monoclinic O$_{4}$SiZr in P2, No. 3
functional: r2SCAN
max. Γ phonon freq. (computed cell): 1088 cm^-1

ZnCd3Se4 in P-43m
functional: PBE
max. Γ phonon freq. (computed cell): 181.3 cm^-1
mixing enthalpy with respect to F$\bar{4}$3m CdSe and F$\bar{4}$3m ZnSe: 8.441 meV atom⁻¹